Simulation summary

Task: estimate the DFT (r2SCAN) result for B at the [001] Σ17 (410) symmetric tilt GB in fcc Cu (interstitial occupancy, solute areal density of 3.79×10¹⁴ cm⁻²).
Answer: shortest B-Cu distance 2.10 Å, Bader charge of the B solute -0.36 e and expansion normal to the boundary, relative to the clean one 0.14 Å